DFT results

[r²SCAN+rVV10] p(2×1)-O/Mo(110) (0.5 ML, threefold hollow), N atom (in C2H6N; bonded to 2 C, and to 2 Mo of the surface) of the adsorbed product of the step SiMe3(NMe2) → SiMe3* + NMe2*, adsorbed at an areal density of 0.89/nm² (remark: the product may have lower forms): minimum bond distance r_min(N–C) = 1.46 Å, longest N–C bond = 1.47 Å, minimum N–Mo bond distance to the substrate = 2.16 Å, N-Mo bond length to surface (max) = 2.21 Å, height along the surface normal, measured from the adsorbate-free slab's topmost heavy atom = 0.7 Å
[ωB97M-V/SMD//B3LYP-D4] second transition state in the aqueous cleavage of the Si-Si bond of SiH(OH)-SiH2 in the ring SiH(OH)(SiH2)4 (a cluster model of amorphous silicon) by F⁻, 3 further explicit waters, etchant at 1 mol/L, associative path; at this point: Si-Si breaks: Wiberg bond order (WBO) of the silicon–silicon bond to the leaving group = 0.27, central Si atomic charge (IAO) = 1.19 e, q_IAO(leaving Si) = -0.30 e
[r²SCAN+rVV10] α-As2Te3 (C2/m), Zr on As's site, on the 4i site with 6 Te neighbours at a mean 2.87 Å: nearest-neighbor Zr-Te distance (charge state +1) = 2.85 Å, Zr off-site displacement, q = +1 = 0.24 Å, nearest-neighbor Zr-As distance (charge state -1) = 2.86 Å, Zr off-site displacement, q = -1 = 0.56 Å
[ωB97X-D3(BJ)] gaseous InMe2(hfac)⁺, doublet, cation of: (hexafluoroacetylacetonato)dimethylindium: vibrational zero-point energy = 3.748 eV
[HSE] As on S's site in free-standing monolayer GaS (remark: such values missed their lab check): acceptor ionization energy (0/−) = 1.33 eV, (0/−) level's depth below the conduction band minimum = 1.91 eV, position of the 0/-1 defect transition level relative to E_vac = -5.45 eV
[r²SCAN] amorphous indium gallium zinc oxide with an atomic ratio of In:Ga:Zn = 1:1:4, Zn atom (bonded to 5 O; 3.29 Å from the defect) at an O vacancy (charge 0; the missing O was bonded to 1 In, 1 Ga and 2 Zn; nearest metals Ga at 1.6 Å, Zn at 1.7 Å, In at 2.4 Å, Zn at 2.6 Å and Zn at 3.3 Å) (remark: not checked against measurements; a learned potential made the glass; with the core hole its sign may differ): initial-state zinc 1s core-electron binding energy minus its mean value in the film without defects = -0.02 eV, initial-state Zn 1s core-level binding energy shift relative to the same atom in the defect-free structure = 0.10 eV
[transition-state theory on rev-vdW-DF2 on r²SCAN+rVV10 geometries] vitreous SiO2, one H2 molecule (remark: not checked against measurements; a learned potential made the glass; uncertain by an order of magnitude or more; in some cells one of the path's saddles is unconfirmed, so the barrier may be too low): log10 permeability in mol/(m s Pa) at 25 °C (dilute-gas limit, median of 5 cells) = -20.0, log10 permeability in mol/(m s Pa) at 200 °C (dilute-gas limit, median of 5 cells) = -17.4, log10 permeability in mol/(m s Pa) at 400 °C (dilute-gas limit, median of 5 cells) = -16.1, log10 permeability in mol/(m s Pa) at 900 °C (dilute-gas limit, median of 5 cells) = -14.5
[CCSD(T)//ωB97X-D3(BJ)] gas-phase dissociative ionization e⁻ + Pd(PMe3) → Pd⁺ + PMe3 + 2 e⁻ (remark: not checked against measurements): 0 K thermochemical threshold energy = 10.39 eV
[ωB97M-V//ωB97X-D3(BJ)] gaseous ZrCl3(OMe), name: trichloro(methoxo)zirconium (remark: not checked against measurements): vertical ionization energy = 11.36 eV, IE_ad = 10.55 eV, vertical first electron affinity = 0.27 eV, electron affinity (adiabatic) = 1.04 eV, anion VDE = 1.92 eV
[rev-vdW-DF2] RuH(PF2) on Ru(0001): q_Bader(ads) = -0.33 e, adsorption-induced work function change at a coverage of one adsorbate per 1.02 nm² = 0.03 eV, wavenumber of the stiffest harmonic adsorbate mode = 1373 cm^-1
[ωB97M-V//ωB97X-D3(BJ)] RuCl(OH)⁺ → Cl⁺ + Ru(OH) in the gas phase (remark: not checked against measurements): dissociation energy D_0 = 7.92 eV
[rev-vdW-DF2] β-phase Si3N4 (0001) surface with areal densities of 6.0 NH2/nm² and 6.0 NH/nm², band of the Si-N stretch of NH2 bonded to Si (mixed with the motion of the slab's own bonds; 4 modes per cell) at the reacting site before the step N-H* + MoF6 → N-MoF5* + HF, 1.5 nm² per periodic cell (remark: not checked against measurements): infrared intensity I⊥ (per cell, field perpendicular to the surface plane) = 81 km/mol
[ωB97M-V//ωB97X-D3(BJ)] dissociative electron attachment to gas-phase SiF3(O2CH) producing SiF3⁻ and O2CH (remark: not checked against measurements): 0 K thermochemical threshold energy = 2.96 eV
[r²SCAN+rVV10] M-phase (P21/c) HfO2 (110) film with 10 layers of metal ions and vacuum on both sides, nothing adsorbed on either face (remark: not checked against measurements; the k-mesh can miss a band edge): ionisation energy (mean of both faces) = 6.09 eV, electron affinity χ (two-surface average) = 1.77 eV, calculated E_gap (counting any surface states) = 4.31 eV
[PBE0-D3(BJ)] gaseous WOCl2 (remark: a ground state's spin is unsure): molecular dipole moment = 0.73 D, HOMO energy (E_HOMO) = -6.88 eV, calculated H-L gap = 3.46 eV, zero-point energy, E_ZPE = 13.6 kJ/mol, S° at 298 K = 343 J/(mol K)
[HSE06 ΔSCF on r²SCAN geometries] 4H-silicon carbide, H-vacancy pair (H_i–Vac_Si), 4H polytype, charge -3, on the Si site with 4 C at 1.88 to 1.89 Å, atom: C with 1 H at 1.10 Å and 3 Si at 1.85 to 1.87 Å, 1.1 Å from the defect (remark: such values missed their lab check; it made C-H's shift too negative): C 1s core-level shift relative to the same site in the perfect crystal = -1.39 eV, C 1s core-level shift with respect to the site-averaged pristine bulk value = -1.41 eV
[GGA-PBEsol] perovskite-phase SrTiO3 with Zr occupying 3 of the Ti sites in 8 formula units, single SQS cell clamped at its stress-free shape and volume, P1 space group, pseudocubic setting with a ≤ b ≤ c, one domain, T = 0 K (remark: the same calculation in r2SCAN+rVV10 missed its lab check; the cell is polar, so this may be a frozen ferroelectric's response; omits the quantum motion that keeps real SrTiO3 non-polar): average static permittivity ⟨εs⟩ = 68.9, static dielectric constant along a = 68.4, b-axis static dielectric constant = 68.9, c-axis static κ = 69.5
[HSE06 on r²SCAN geometries] GaAs (F-43m) with Si on 3.7% of the Ga sites (8.1×10²⁰ cm⁻³), periodic array of neutral dopants, at the undoped r2SCAN lattice, no spin-orbit coupling (remark: this method missed its lab check): calculated band gap change of the undoped host at the same electron concentration in a jellium background = -0.040 eV
[LAK with a full core hole on r²SCAN geometries] amorphous In-Ga-Zn oxide (In:Ga:Zn = 3:1:2), O atom (neighbours Ga at 1.86 Å (which has 5 O), Zn at 1.98 Å (4 O), Zn at 2.16 Å (5 O), In at 2.21 Å (5 O)), defect-free, quenched sample 2, 1 eV broadening, energy scale calibrated to ZnO's measured peak (remark: not checked against measurements; a learned potential made the glass): O K-edge XANES peak height (absolute cross section, peak 1 of 3) = 1.18 Mb, cross section at the 2nd of 3 maxima in the O K-edge NEXAFS = 0.69 Mb, photoabsorption cross-section σ at the 3rd of 3 O K-edge peaks = 0.75 Mb
[harmonic transition-state theory on optB88-vdW//rev-vdW-DF2] C2H4* ⟶ CH2CH* + H* at the Si-terminated (011) facet of PtSi (lattice constants b < a < c) (remark: the same calculation in rev-vdW-DF2 missed its lab check on barriers): lg(k_fwd/s⁻¹) at 200 °C = -4.0, lg(k_fwd/s⁻¹) at 300 °C = -1.0, lg(k_fwd/s⁻¹) at 400 °C = 1.1, log10 of the reverse rate constant in s⁻¹ at 300 °C, per site at unit coverages = 0.0, log10 of the probability of reaction per surface impingement from the gas at 300 °C = -3.2
[LAK on r²SCAN geometries] low-density amorphous InGaZnO4 (5.24 g/cm³), Zn atom (with a share of the trapped electrons; neighbours O at 1.92, 1.94 and 2.02 Å; nearest metal In at 2.64 Å; 1.94 Å from the defect) at an O vacancy holding one H (charge -1; as H on metal; the missing O was bonded to 1 In, 1 Ga and 1 Zn; nearest metals In at 1.5 Å, Ga at 1.7 Å, Zn at 1.9 Å, Zn at 3.4 Å and Zn at 3.4 Å) (remark: such values missed their lab check; a learned potential made the glass; metals trap two of the electrons, and in HSE06 such forms are almost never as stable as charge +1): ⁶⁷Zn quadrupolar coupling constant C_Q = 15.5 MHz, EFG asymmetry parameter η = 0.70
[HSE06 on r²SCAN geometries] amorphous indium gallium zinc oxide with an atomic ratio of In:Ga:Zn = 1:1:2, Zn atom (bonded to 4 O; 2.51 Å from the defect) at interstitial H (charge -1; as a hydroxyl; nearest metals Zn at 2.4 Å, Zn at 2.5 Å, Zn at 2.6 Å, In at 2.8 Å and Zn at 3.1 Å) (remark: such values missed their lab check; a learned potential made the glass; it may ionize in a larger cell; metals trap two of the electrons, and in HSE06 such forms are almost never as stable as charge +1): ⁶⁷Zn quadrupolar coupling constant C_Q = 30.6 MHz
[rev-vdW-DF2] free-standing 2H-MoSe2 monolayer with an adsorbed Sb atom (remark: such values missed their lab check): (+/0) level relative to the valence band maximum = 0.29 eV, donor ionization energy (+/0) = 1.21 eV, position of the +1/0 defect transition level relative to E_vac = -5.25 eV, acceptor ionization energy (0/−) = 1.32 eV, (0/−) level's depth below the conduction band minimum = 0.17 eV, position of the 0/-1 defect transition level relative to E_vac = -4.21 eV
[HSE06 on r²SCAN geometries] interstitial La in amorphous Ta2O5, εF = Eg/2, referenced to the VBM (remark: not checked against measurements; a learned potential made the glass): thermodynamically stable charge state = 3 e
[r²SCAN+rVV10] Pca2₁ ZrO2 with 9.38% Be on cation sites, compensated by vacancies on 4.69% of O sites, mechanically free, single Zr29Be3O61 SQS, monodomain, long axis as 1, polarization as 3, sign of P taken from the fluorite reference (remark: not checked against measurements; a more distorted form of the stress-free polar phase is lower): piezoelectric coefficient d33 = 0.3 pm/V, piezoelectric coefficient d31 = 0.5 pm/V, piezoelectric coefficient d32 = -1.5 pm/V, piezoelectric coefficient d15 = 2.0 pm/V, piezoelectric coefficient d24 = 9.1 pm/V, effective piezoelectric coefficient d33,f of a clamped film along c = -0.09 pm/V
[PBEsol on HSE06 geometries] Al2O3 on In0.5Ga0.5As(110), model's 2 Ga atoms bonded to three As and one H in the In0.5Ga0.5As in a stack (remark: atoms' shifts narrowly missed their lab check; one small model of the interface; the alloy is an ordered stand-in): ⟨ΔEB⟩ of Ga 2p (initial state, zero at the mean line inside the In0.5Ga0.5As) = -0.55 eV, minimum Ga 2p binding-energy shift in the initial-state approximation, referenced to the mean line inside the In0.5Ga0.5As = -0.59 eV, Ga 2p core-level BE shift (initial state, highest value, relative to the mean inside the In0.5Ga0.5As) = -0.50 eV
[HSE06 on r²SCAN+rVV10 geometries] a free-standing (100) film of 8 cation layers cut from polar orthorhombic (Pca21) Hf0.5Zr0.5O2, polar axis c, Hf and Zr in alternate planes, with 2 × (O replaced by 2 F) on each face per 26 Å² cell (remark: not checked against measurements): specific surface energy (mean of both faces, relative to the crystal and free HF and H2O at 0 K) = -1.09 J/m², energy with respect to the bulk monoclinic (P21/c) phase and isolated HF and H2O molecules at 0 K = -151.2 meV per cation, total energy of the corresponding bulk phase relative to the bulk m-phase (P21/c) = 66.5 meV per cation, E_sub per substitution of 2 F for one O on the pristine slab, using HF and producing H2O (negative when energetically favoured) = -2.029 eV, E_vac at the face with positive polarisation charge referenced to E_vac at the face with negative polarisation charge = -0.22 eV, ionization energy shift with respect to the bare film (referenced to the bulk band edge, average of both faces) = 1.63 eV
[RPBE ΔSCF on r²SCAN+rVV10 geometries] pristine C54 TiSi2(001), N atom (bonded to 2 C, and to Si and Ti of the surface) of intact adsorbed pyridine, adsorbed at an areal density of 0.64/nm² (remark: its lab check passed, but had no case like this; the thin slab distorts; the surface is metastable, as it has a lower form): N 1s core-electron binding energy (CEBE) from EF on a scale anchored to one measured line = 398.78 eV
[LAK on r²SCAN geometries] SiGe (F-43m) with Bi on 3.7% of the Ge sites (8.7×10²⁰ cm⁻³), ordered alloy, periodic array of neutral dopants, at the undoped r2SCAN lattice, no spin-orbit coupling (remark: the same calculation in HSE06 missed its lab check): calculated band gap change of the undoped host at the same electron concentration in a jellium background = -0.004 eV, optical effective mass m*_opt of the dopant-free host with as many extra electrons and a uniform neutralizing background = 0.385 m_e, unscreened plasma energy ħω_p of the undoped host at the same electron density in jellium = 1.76 eV
[r²SCAN + defect scattering theory] cubic ruthenium aluminide (Pm-3m), Hf on the Ru site (remark: not checked against measurements; may not be converged with the cell's size): dρ_0/dc (c → 0) = 9.42 μΩ cm per at.%
[r²SCAN+rVV10] HNEtMe adsorbed on Si(100)-(2×1), with one Cl on each dimer atom, non-dissociative adsorption, θ = 0.85 nm⁻²: E_def(surface) = 0.01 eV, adsorbate distortion energy = 0.00 eV, interaction energy of adsorbate and substrate frozen in their adsorbed geometries = -0.32 eV, nonlocal dispersion contribution to the adsorption energy = -0.19 eV
[PBEsol (partly with r²SCAN force constants) + T-matrix and Boltzmann transport] wurtzite gallium nitride, Ti on the Ga site, 1×10²⁰ cm⁻³ of defects in the +1 charge state, neglecting phonon-carrier scattering (remark: the same calculation in r2SCAN missed its lab check on dopants that give free carriers; from a small supercell, whose images affect the defect strongly): ⟨τph-def⁻¹⟩ at 1 THz (mass difference only) = 0.0047 ns⁻¹, ⟨τph-def⁻¹⟩ at 1.5 THz (mass difference only) = 0.024 ns⁻¹, ⟨τph-def⁻¹⟩ at 2 THz (mass difference only) = 0.078 ns⁻¹, ⟨τph-def⁻¹⟩ at 3 THz (mass difference only) = 0.44 ns⁻¹, ⟨τph-def⁻¹⟩ at 4 THz (mass difference only) = 2.1 ns⁻¹, ⟨τph-def⁻¹⟩ at 6 THz (mass difference only) = 15 ns⁻¹